MACE-MPA-0 (machine-learned potential) run on MgNb2Ti (P4/mmm) finished: elastic constant C11 = 201.7 GPa, elastic constant C12 = 69.93 GPa, elastic constant C13 = 88.32 GPa, elastic constant C33 = 192.7 GPa, elastic constant C44 = 61.34 GPa
PET-OMat-S (machine-learned potential) run on RbLiCl2 (P4/nmm) (remark: doubtful: the cell is unstable against strain in DFT) finished: elastic constant C11 = 22.54 GPa, elastic constant C12 = 30.62 GPa, elastic constant C13 = 5.41 GPa, elastic constant C33 = 33.77 GPa, elastic constant C44 = 5.67 GPa
PET-OMat-S (machine-learned potential) run on Au3Cu2Sn (R32) (remark: doubtful: the cell is unstable against strain in DFT) finished: elastic constant C11 = 93.96 GPa, elastic constant C12 = 95.35 GPa, elastic constant C13 = 85.65 GPa, elastic constant C33 = 159.5 GPa, elastic constant C44 = 1.28 GPa
DFT (PBEsol) run on LaHgAsO (P4/nmm) (remark: doubtful: the cell is unstable against strain in DFT) finished: elastic constant C11 = 156.2 GPa, elastic constant C12 = 46.70 GPa, elastic constant C13 = 46.88 GPa, elastic constant C33 = 78.08 GPa, elastic constant C44 = -6.51 GPa
SevenNet-0 (machine-learned potential) run on HfPdAgAl (F-43m) finished: elastic constant C11 = 148.4 GPa, elastic constant C12 = 158.3 GPa, elastic constant C44 = 16.75 GPa